Simulation summary

## ordered NbAs0.5P0.5 (space group Imm2, #44), under biaxial strain of -2.25% in the (001) plane
LDA results
distance from P to its farthest first-shell neighbor: 2.499 Å
(001) out-of-plane strain: 2.429 %